Crystal & Space group & Theory & Atomic volume [Å³ per atom] \\
\hline
F$_{6}$FeHg$_{3}$ & R32 & r2SCAN+U & 18.2 \\